DFT results

Task: estimate the DFT (r2SCAN) result for monoclinic MnNi₂Se₄ in No. 12.
Answer: V_zz at the Ni nucleus -1.34 ×10²¹ V/m², asymmetry parameter of the electric field gradient at Ni 0.28, magnitude of the Ni quadrupole coupling constant 5.23 MHz, highest NQR transition frequency for Ni 2.65 MHz, V_zz at the Mn nucleus -1.27 ×10²¹ V/m² and asymmetry parameter of the electric field gradient at Mn 0.22

Q: What does r2SCAN+rVV10 give for rhombohedral AgCeTeS in No. 166?
A: The V_zz at the Ag nucleus is -0.74 ×10²¹ V/m², the asymmetry parameter of the electric field gradient at Ag is 0.00, the V_zz at the Te nucleus is 3.43 ×10²¹ V/m², the asymmetry parameter of the electric field gradient at Te is 0.00, the V_zz at the S nucleus is -0.79 ×10²¹ V/m² and the asymmetry parameter of the electric field gradient at S is 0.00.

Q: What does r2SCAN+rVV10 give for tetragonal Ag₄IBr₃ in No. 121?
A: The V_zz at the Ag nucleus is 0.23 ×10²¹ V/m², the asymmetry parameter of the electric field gradient at Ag is 0.74, the V_zz at the I nucleus is 0.59 ×10²¹ V/m², the asymmetry parameter of the electric field gradient at I is 0.00, the magnitude of the I quadrupole coupling constant is 9.83 MHz and the highest NQR transition frequency for I is 2.95 MHz.

Task: estimate the r2SCAN+rVV10 result for orthorhombic CdCa₂AsP in No. 36.
Answer: V_zz at the Cd nucleus 5.70 ×10²¹ V/m², asymmetry parameter of the electric field gradient at Cd 0.78, V_zz at the As nucleus 11.2 ×10²¹ V/m², asymmetry parameter of the electric field gradient at As 0.88, magnitude of the As quadrupole coupling constant 84.4 MHz and highest NQR transition frequency for As 47.3 MHz

Q: What does r2SCAN+U give for tetragonal MnCdLiCl₆ in No. 102?
A: The V_zz at the Li nucleus is 0.112 ×10²¹ V/m², the asymmetry parameter of the electric field gradient at Li is 0.39, the magnitude of the Li quadrupole coupling constant is 0.109 MHz, the highest NQR transition frequency for Li is 0.056 MHz, the V_zz at the Cd nucleus is 11.1 ×10²¹ V/m² and the asymmetry parameter of the electric field gradient at Cd is 0.11.

Q: What does DFT (r2SCAN) give for tetragonal AlMg₂CuSe₄ in No. 121?
A: The V_zz at the Se nucleus is 11.5 ×10²¹ V/m² and the asymmetry parameter of the electric field gradient at Se is 0.41.

Task: estimate the DFT (r2SCAN) result for Mn2Cu3Sb4 in P63/mmc.
Answer: V_zz at the Cu nucleus 1.70 ×10²¹ V/m², asymmetry parameter of the electric field gradient at Cu 0.38, magnitude of the Cu quadrupole coupling constant 9.05 MHz and highest NQR transition frequency for Cu 4.63 MHz

Q: What does DFT (r2SCAN) give for YHf5 in P-62m?
A: The V_zz at the Y nucleus is 4.93 ×10²¹ V/m² and the asymmetry parameter of the electric field gradient at Y is 0.00.